| Crystal | Symmetry | Case | Method | Remark | Result | measured |
|---|---|---|---|---|---|---|
| Hf$_4$ZnSn | P4/nmm, no. 129 | 2 + 2 superlattice | LDA | - | density of states within about 0.4 eV of the Fermi level 0.691 states/eV per atom | - |
| ordered Mg$_{0.5}$Cd$_{0.5}$Te | P4/mmm, no. 123 | 1 + 1 superlattice | GGA-PBEsol | - | density of states within about 0.4 eV of the Fermi level 0.317 states/eV per atom | - |
| MgRu$_2$CoC | P4/mmm, no. 123 | - | BLYP | - | density of states within about 0.4 eV of the Fermi level 1.139 states/eV per atom | - |
| NiSnBiSb | Pm | 1 + 1 superlattice | WC | - | density of states within about 0.4 eV of the Fermi level 0.613 states/eV per atom | - |
| Cu$_2$Ni$_2$InSb | Imm2, no. 44 | 1 + 1 superlattice | r²SCAN | - | density of states within about 0.4 eV of the Fermi level 0.586 states/eV per atom | - |
| SrIrRhB2 | P2/c | 2 + 2 superlattice | r²SCAN | - | density of states within about 0.4 eV of the Fermi level 0.193 states/eV per atom | - |
| NiGe | P6/mmm, no. 191 | - | optB86b-vdW | - | density of states within about 0.4 eV of the Fermi level 0.617 states/eV per atom | - |
| BaCo$_2$GaAs | Cmme, no. 67 | 2 + 2 superlattice | r²SCAN | doubtful | density of states within about 0.4 eV of the Fermi level 0.602 states/eV per atom; spin polarisation near the Fermi level -6.29 %; largest spin moment on one atom 0.934 μB | - |
| MnS$_2$ | P$\bar{3}$m1, no. 164 | - | LDA | - | density of states within about 0.4 eV of the Fermi level 0.649 states/eV per atom; spin polarisation near the Fermi level -20.18 %; largest spin moment on one atom 2.240 μB | MnS2 (Pa-3): ordered moment 5 μB (for Mn, 4.2 K) |
| Ta4Al3Si3 | P2/c | 2 + 2 superlattice | r²SCAN | - | density of states within about 0.4 eV of the Fermi level 0.383 states/eV per atom | - |
| MnCoFe$_2$ | P4/mmm, no. 123 | 4 + 4 superlattice | r²SCAN | - | density of states within about 0.4 eV of the Fermi level 0.597 states/eV per atom; spin polarisation near the Fermi level 33.08 %; largest spin moment on one atom 2.968 μB | - |
| ZrNiAuSi$_2$ | I$\bar{4}$m2, no. 119 | - | WC | - | density of states within about 0.4 eV of the Fermi level 0.385 states/eV per atom | - |
| ScCoB$_2$ | Amm2, no. 38 | - | TASK | - | density of states within about 0.4 eV of the Fermi level 0.567 states/eV per atom | - |
| ordered Ba$_{0.5}$Sr$_{0.5}$Ga$_3$Al | Pmn2$_1$, no. 31 | 2 + 2 superlattice | r²SCAN | - | density of states within about 0.4 eV of the Fermi level 0.257 states/eV per atom | - |
| ScZrP$_2$ | R$\bar{3}$m, no. 166 | - | r²SCAN | - | density of states within about 0.4 eV of the Fermi level 0.353 states/eV per atom | - |
| TiCoGe | Pnma, no. 62 | - | r²SCAN | - | density of states within about 0.4 eV of the Fermi level 0.702 states/eV per atom | - |
| ordered ZrIn$_{0.5}$Al$_{0.25}$Ga$_{0.25}$ | Cmmm, no. 65 | 1 + 1 superlattice | GGA-PBEsol | - | density of states within about 0.4 eV of the Fermi level 0.690 states/eV per atom | - |
| YbNiPtAs$_2$ | Cmme, no. 67 | 1 + 1 superlattice | r²SCAN | doubtful: the average over energy may be far from the value at the Fermi level itself, and can even change the other way | density of states within about 0.4 eV of the Fermi level 1.749 states/eV per atom | - |
| Zr$_2$SnPt | Amm2, no. 38 | 1 + 1 superlattice | HSE12s | - | density of states within about 0.4 eV of the Fermi level 0.775 states/eV per atom | - |
| TaVMo2Mn2Ge2 | P-4m2 | 2 + 2 superlattice | GGA-PBEsol | - | density of states within about 0.4 eV of the Fermi level 0.829 states/eV per atom; spin polarisation near the Fermi level -30.20 % | - |
| MoCr$_5$Al$_2$ | P$\bar{4}$m2, no. 115 | - | LAK | - | density of states within about 0.4 eV of the Fermi level 0.615 states/eV per atom | - |
| Ti$_2$Au | I4/mmm, no. 139 | - | WC | - | density of states within about 0.4 eV of the Fermi level 0.804 states/eV per atom | - |
| U$_2$CuAuSn$_2$ | P$\bar{3}$m1, no. 164 | 2 + 2 superlattice | GGA-PBEsol | - | density of states within about 0.4 eV of the Fermi level 1.499 states/eV per atom; spin polarisation near the Fermi level 41.36 %; largest spin moment on one atom 2.509 μB | - |
| NbMoB$_4$ | P6/mmm, no. 191 | 2 + 2 superlattice | TPSS | - | density of states within about 0.4 eV of the Fermi level 0.429 states/eV per atom | - |